1. Ga-Zn-O in the amorphous phase (Ga:Zn at. ratio 2:1), O atom (bonded to 3 Ga and 1 Zn; 2.63 Å from the defect) at an O vacancy holding one H (charge +1; as H on metal; the missing O was bonded to 3 Ga; nearest metals Ga at 1.7 Å, Ga at 2.1 Å, Ga at 3.0 Å, Ga at 3.0 Å and Zn at 3.1 Å): r2SCAN (remark: such values missed their lab check; a learned potential made the glass) quadrupole coupling C_Q of ¹⁷O -2.70 MHz, field-gradient asymmetry η 0.87
2. In-Zn-O in the amorphous phase (In:Zn at. ratio 1:2), O atom (bonded to 4 Zn; 3.10 Å from the defect) at interstitial H (charge -1; as a hydroxyl; nearest metals Zn at 2.3 Å, In at 2.4 Å, Zn at 2.5 Å, Zn at 2.6 Å and In at 3.1 Å): LAK on r2SCAN geometries (remark: such values missed their lab check; a learned potential made the glass; it may ionize in a larger cell; metals trap two of the electrons, and in HSE06 such forms are almost never as stable as charge +1; includes a lasting rearrangement of the glass) quadrupole coupling C_Q of ¹⁷O -2.56 MHz
3. In-Ga-O in the amorphous phase (In:Ga at. ratio 3:1), O atom (bonded to 4 In; 3.37 Å from the defect) at interstitial H (charge -1; as a hydroxyl; nearest metals Ga at 2.4 Å, In at 2.6 Å, In at 2.7 Å, In at 2.8 Å and In at 2.9 Å): HSE06 on r2SCAN geometries (remark: such values missed their lab check; a learned potential made the glass; metals trap two of the electrons, and in HSE06 such forms are almost never as stable as charge +1; includes a lasting rearrangement of the glass) quadrupole coupling C_Q of ¹⁷O -2.39 MHz
4. amorphous In-Ga-Zn-O (In:Ga:Zn = 2:1:1), O atom (bonded to 4 In; 3.30 Å from the defect) at an O vacancy (charge +2; the missing O was bonded to 2 In and 1 Ga; nearest metals In at 2.0 Å, In at 2.3 Å, Ga at 2.5 Å, In at 3.1 Å and In at 3.4 Å): HSE06 on r2SCAN geometries (remark: such values missed their lab check; a learned potential made the glass; includes a lasting rearrangement of the glass) quadrupole coupling C_Q of ¹⁷O 1.95 MHz
5. Ga-Zn-O in the amorphous phase (Ga:Zn at. ratio 1:1), O atom (bonded to 2 Ga and 1 Zn; 2.67 Å from the defect) at an O vacancy (charge +2; the missing O was bonded to 1 Ga and 2 Zn; nearest metals Ga at 2.3 Å, Zn at 2.4 Å, Zn at 2.9 Å, Ga at 2.9 Å and Ga at 3.1 Å): r2SCAN (remark: such values missed their lab check; a learned potential made the glass) quadrupole coupling C_Q of ¹⁷O 6.90 MHz, field-gradient asymmetry η 0.47
6. In-Zn-O in the amorphous phase (In:Zn at. ratio 5:1), O atom (bonded to 3 In and 1 Zn; 3.34 Å from the defect) at interstitial H (charge -1; as a hydroxyl; nearest metals Zn at 2.5 Å, Zn at 2.7 Å, In at 2.8 Å, In at 2.8 Å and In at 2.9 Å): HSE06 on r2SCAN geometries (remark: such values missed their lab check; a learned potential made the glass; it may ionize in a larger cell; metals trap two of the electrons, and in HSE06 such forms are almost never as stable as charge +1) quadrupole coupling C_Q of ¹⁷O 2.33 MHz
7. amorphous In-Ga-Zn-O (In:Ga:Zn = 5:1:3), O atom (bonded to 3 In; to 4 In without the defect; 2.92 Å from the defect) at an O vacancy (charge +2; the missing O was bonded to 2 In and 1 Ga; nearest metals In at 1.4 Å, In at 2.5 Å, Zn at 2.9 Å, Ga at 3.0 Å and Zn at 3.3 Å): r2SCAN (remark: such values missed their lab check; a learned potential made the glass; includes a lasting rearrangement of the glass) quadrupole coupling C_Q of ¹⁷O 4.95 MHz, field-gradient asymmetry η 0.19
8. amorphous In-Ga-Zn-O (In:Ga:Zn = 1:2:1), O atom (bonded to 2 In and 2 Ga at 1.88 to 2.30 Å), quenched sample no. 7, free of defects: HSE06 on r2SCAN geometries (remark: such values missed their lab check; a learned potential made the glass) quadrupole coupling C_Q of ¹⁷O -2.92 MHz
9. Ga-Zn-O in the amorphous phase (Ga:Zn at. ratio 1:5), O atom (bonded to 1 Ga and 3 Zn; 3.47 Å from the defect) at interstitial H (charge +1; as a hydroxyl; nearest metals Zn at 2.4 Å, Zn at 2.4 Å, Zn at 2.5 Å, Zn at 2.6 Å and Zn at 2.8 Å): LAK on r2SCAN geometries (remark: such values missed their lab check; a learned potential made the glass; includes a lasting rearrangement of the glass) quadrupole coupling C_Q of ¹⁷O 2.65 MHz
10. In-Ga-O in the amorphous phase (In:Ga at. ratio 1:2), O atom (bonded to 4 In; 3.52 Å from the defect) at an O vacancy (charge +2; the missing O was bonded to 1 In and 2 Ga; nearest metals Ga at 2.1 Å, Ga at 2.4 Å, Ga at 2.8 Å, In at 3.2 Å and Ga at 3.4 Å): HSE06 on r2SCAN geometries (remark: such values missed their lab check; a learned potential made the glass; includes a lasting rearrangement of the glass) quadrupole coupling C_Q of ¹⁷O 2.43 MHz
11. amorphous In-Ga-Zn-O (In:Ga:Zn = 2:3:1), O atom (neighbours Ga at 1.81 Å (which has 3 O), Zn at 1.95 Å (4 O), In at 2.14 Å (5 O); 1.96 Å from the defect) at an O vacancy holding one H (charge +1; as H on metal; the missing O was bonded to 1 In, 2 Ga and 1 Zn; nearest metals Ga at 1.8 Å, Zn at 2.2 Å, In at 2.4 Å, Ga at 3.1 Å and Zn at 3.5 Å): LAK on r2SCAN geometries (remark: such values missed their lab check; a learned potential made the glass; includes a lasting rearrangement of the glass) quadrupole coupling C_Q of ¹⁷O 4.84 MHz, field-gradient asymmetry η 0.21
12. amorphous In-Ga oxide (In:Ga = 2:1), O atom (bonded to 2 In and 1 Ga; 2.72 Å from the defect) at an O vacancy holding one H (charge +1; as H on metal; the missing O was bonded to 2 In and 2 Ga; nearest metals In at 1.9 Å, Ga at 2.0 Å, In at 2.1 Å, Ga at 2.9 Å and Ga at 3.6 Å): LAK on r2SCAN geometries (remark: such values missed their lab check; a learned potential made the glass; includes a lasting rearrangement of the glass) quadrupole coupling C_Q of ¹⁷O 4.53 MHz
13. In-Ga-O in the amorphous phase (In:Ga at. ratio 1:5), O atom (bonded to 3 Ga at 1.88 to 1.97 Å), quenched sample no. 4, free of defects: r2SCAN (remark: such values missed their lab check; a learned potential made the glass) quadrupole coupling C_Q of ¹⁷O 4.89 MHz, field-gradient asymmetry η 0.57
14. amorphous In-Ga-Zn-O (In:Ga:Zn = 3:2:1), O atom (neighbours Ga at 1.81 Å (which has 4 O), Ga at 1.87 Å (4 O), Ga at 1.99 Å (5 O); 3.29 Å from the defect) at an O vacancy holding one H (charge +1; as H on metal; the missing O was bonded to 2 In and 1 Ga; nearest metals In at 1.9 Å, In at 2.1 Å, Ga at 2.7 Å, Ga at 3.1 Å and Ga at 3.4 Å): LAK on r2SCAN geometries (remark: such values missed their lab check; a learned potential made the glass) quadrupole coupling C_Q of ¹⁷O 4.85 MHz, field-gradient asymmetry η 0.42
15. Ga-Zn-O in the amorphous phase (Ga:Zn at. ratio 1:2), O atom (bonded to 1 Ga and 3 Zn; 2.99 Å from the defect) at an O vacancy (charge 0; the missing O was bonded to 1 Ga and 3 Zn; nearest metals Zn at 1.5 Å, Ga at 1.7 Å, Zn at 2.2 Å, Zn at 2.2 Å and Zn at 3.3 Å): r2SCAN (remark: such values missed their lab check; a learned potential made the glass; the sign means little, as η is near 1) quadrupole coupling C_Q of ¹⁷O 1.62 MHz, field-gradient asymmetry η 0.96
16. Ga-Zn-O in the amorphous phase (Ga:Zn at. ratio 5:1), O atom (bonded to 2 Ga and 1 Zn at 1.86 to 1.95 Å), quenched sample no. 3, free of defects: HSE06 on r2SCAN geometries (remark: such values missed their lab check; a learned potential made the glass) quadrupole coupling C_Q of ¹⁷O 3.72 MHz